Mg6GaSn (space group Amm2), 119Sn Mössbauer spectrum by DFT-r2SCAN => isomeric shift of Sn referred to CaSnO3 or SnO2 2.26 mm/s, Sn Mössbauer ΔE_Q -0.37 mm/s, electric field gradient V_zz at Sn 4.38 ×10²¹ V/m², tin electric field gradient (EFG) asymmetry parameter 0.38
Pt2Ag13 (space group P-1) by DFT-r2SCAN => D(E_F) 0.25 per eV per atom
TlAcS2 (space group R-3m) by DFT-HSE06 => theoretical VBM–CBM gap 2.84 eV
CaZrNi2As2 (space group P63/mmc) by DFT-r2SCAN => mean net atomic charge of Ca from Bader analysis 1.42 e, mean net atomic charge of Zr from Bader analysis 1.71 e, mean net atomic charge of Ni from Bader analysis -0.48 e, mean net atomic charge of As from Bader analysis -1.09 e